Calculations on Gd7Cu16ZnO32 (P2) with r2SCAN yield a heat of formation of -1.7 eV per atom. With a fit to the RPA's screening (on r2SCAN's bands), we obtain for SrLiAs (No. 187) a screening parameter μ of 1.16 Å⁻¹. Calculations on Mg3TeSe2 (Cmcm) with r2SCAN+rVV10 yield a heat of formation of -1.3 eV per atom. Calculations on MgRu2OsSi4 (P-1) with r2SCAN+rVV10 yield a magnetic moment of 0.0 μB per atom. Calculations on CuZnGa₂AlNH₃Se₅S(010) (No. 31) with r2SCAN+rVV10 yield a surface energy of 0.2 J m⁻². With r2SCAN, we obtain for Hg₂Mg₂Ag₃Tl₅Na₂S₁₄ (No. 4) a calculated minimum direct energy gap of 0.62 eV. Calculations on samarium tantalum oxynitride (No. 31) with r2SCAN yield an elastic shear modulus of 113 GPa and a Young's modulus (Y) of 289 GPa. Calculations on Ti₃B₄C₂(0001) (No. 166) with r2SCAN (remark: perhaps lowered by a distortion) yield a surface energy of 2.1 J m⁻². Calculations on zinc phosphorus triselenide(10-17) (No. 148) with r2SCAN yield a surface energy of 0.1 J m⁻². With r2SCAN+rVV10, we obtain for Li4CuGa2SbS8 (P-42m) a ρ of 3.18 g/cm³, a decomposition energy (negative if stable) of 25 meV per atom and an E_coh of 3.71 eV per atom. With LDA, we obtain for Hg₂Pd₅Y(001) (No. 139) a surface energy of 1.5 J m⁻². With r2SCAN, we obtain for the (22-1) surface of Sn3GeO8 (C2/c) a surface energy of 1.5 J m⁻².